Computed values

[r2SCAN] triclinic AgTl2AsSe4 (space group P1): lattice constant a = 6.533 Å, lattice constant b = 6.588 Å, lattice constant c = 6.700 Å
[r2SCAN] eulytine (Bi4Si3O12), bismuth-site nickel, on 1 of 8 sublattice sites: lattice constant a = 10.23 Å, change in volume per atom = -2.176 %
[r2SCAN] Y3Ir2Pd (space group Cmmm), Co substituting for Ir, 12.5% Co: lattice constant a = 4.902 Å, lattice constant b = 14.69 Å, lattice constant c = 3.399 Å, mean distance from the doped site to its 8 nearest neighbours = 2.982 Å, change in volume per atom = 0.130 %
[r2SCAN] tetragonal IrIn6 (space group P4/mmm), iridium-site silver, on 1 of 4 sublattice sites: lattice constant a = 4.598 Å, lattice constant c = 8.087 Å, mean distance from the doped site to its 8 nearest neighbours = 2.868 Å, change in volume per atom = 1.382 %
[r2SCAN] rhombohedral WRuNiSi3 (space group R3m): lattice constant a = 3.900 Å, lattice constant c = 20.04 Å, density = 8.075 g/cm³, mean distance to the nearest neighbour = 2.409 Å, shortest distance between two atoms = 2.393 Å
[r2SCAN] monoclinic Sn2Ge9Si5 (space group Cm): lattice constant a = 6.986 Å, lattice constant b = 4.034 Å, lattice constant c = 26.56 Å
[r2SCAN] orthorhombic AgCu2PS4 (space group Pmn2_1), silver-site nickel, on 1 of 4 sublattice sites: lattice constant a = 7.542 Å, lattice constant b = 6.237 Å, lattice constant c = 6.147 Å, mean distance from the doped site to its 4 nearest neighbours = 2.293 Å, change in volume per atom = -2.128 %
[r2SCAN] rhombohedral RbAu3Si (space group R3): lattice constant a = 6.809 Å, lattice constant c = 8.756 Å
[r2SCAN] beta-Al2TiO5, aluminum-site cadmium, on 1 of 12 sublattice sites: lattice constant a = 3.607 Å, lattice constant b = 9.461 Å, lattice constant c = 9.848 Å, mean distance from the doped site to its 6 nearest neighbours = 2.177 Å, change in volume per atom = 3.468 %
[HSE06] orthorhombic Ca2LaTaN4 (space group Pmn2_1), nitrogen-site phosphorus (site 3 of 3), on 1 of 16 sublattice sites: lattice constant a = 7.727 Å, lattice constant b = 6.818 Å, lattice constant c = 5.553 Å, mean distance from the doped site to its nearest neighbour = 2.391 Å, change in volume per atom = 3.884 %
[PBEsol] tetragonal Ti2In (space group I4/mmm), titanium-site manganese, on 1 of 18 sublattice sites: lattice constant a = 3.298 Å, lattice constant c = 9.753 Å, mean distance from the doped site to its 14 nearest neighbours = 3.002 Å, change in volume per atom = -1.309 %
[PBEsol] triclinic KAsH (space group P1): lattice constant a = 4.922 Å, lattice constant b = 5.802 Å, lattice constant c = 6.287 Å, density = 2.471 g/cm³, mean distance to the nearest neighbour = 1.940 Å, mean distance from As to its nearest neighbour = 1.572 Å
[r2SCAN] trigonal CoCu6Al3 (space group P3m1), copper-site lithium (site 5 of 6), doped with 16.7% lithium: lattice constant a = 2.670 Å, lattice constant c = 20.75 Å, mean distance from the doped site to its 12 nearest neighbours = 2.690 Å, change in volume per atom = 2.662 %
[PBEsol] YScSb2, thin film exposing the (001) face, ~8 Å slab cut parallel to the {110} planes of the cubic parent structure: lattice constant a = 4.213 Å, lattice constant b = 5.984 Å, mean distance to the nearest neighbour = 2.920 Å, height between the outermost atoms = 6.558 Å
[r2SCAN] tetragonal CaMg14Hf (space group P4/mmm): lattice constant a = 6.536 Å, lattice constant c = 8.730 Å
[PBEsol] hexagonal TiS (space group P6_3/mmc): lattice constant a = 3.206 Å, lattice constant c = 6.409 Å [measured: a = 3.299, c = 6.38 Å (NiAs type, 298 K)]
[r2SCAN] cubic Ra2CuPoO6 (space group Fm-3m): lattice constant a = 8.377 Å
[r2SCAN] monoclinic Ca2AuGe2 (space group C2/m), calcium-site strontium (11-fold site), on 1 of 12 sublattice sites: lattice constant a = 10.80 Å, lattice constant b = 4.475 Å, lattice constant c = 10.90 Å, mean distance from the doped site to its 11 nearest neighbours = 3.260 Å, change in volume per atom = 1.916 %
[r2SCAN] monoclinic Cs2TeO2F4 (space group C2/m), oxygen-site chlorine, on 1 of 8 sublattice sites: lattice constant a = 11.13 Å, lattice constant b = 6.363 Å, lattice constant c = 5.170 Å, mean distance from the doped site to its nearest neighbour = 2.674 Å, change in volume per atom = 4.956 %
[r2SCAN] LuNiPb (space group P-62m): lattice constant a = 7.378 Å, lattice constant c = 3.781 Å, density = 12.32 g/cm³, mean distance to the nearest neighbour = 2.801 Å, mean distance from Ni to its 9 nearest neighbours = 2.850 Å
[PBEsol] rhombohedral ZrInSeS (space group R3m), zirconium-site hafnium, on 1 of 7 sublattice sites: lattice constant a = 3.593 Å, lattice constant c = 24.58 Å, mean distance from the doped site to its 6 nearest neighbours = 2.596 Å, change in volume per atom = 1.298 %
[r2SCAN] hexagonal LaAu5 (space group P6/mmm), gold-site zinc (6-fold site), doped with 6.67% zinc: lattice constant a = 5.612 Å, lattice constant c = 4.606 Å, mean distance from the doped site to its 6 nearest neighbours = 2.707 Å, change in volume per atom = -0.735 %
[r2SCAN] tetragonal Cd4MnSe4Te (space group I-4), tellurium-site iodine, on 1 of 4 sublattice sites: lattice constant a = 9.781 Å, lattice constant c = 6.180 Å, mean distance from the doped site to its 4 nearest neighbours = 3.049 Å, change in volume per atom = 1.160 %
[PBEsol] MnFe2Ni (space group I4/mmm) (remark: doubtful): lattice constant a = 3.455 Å, lattice constant c = 7.151 Å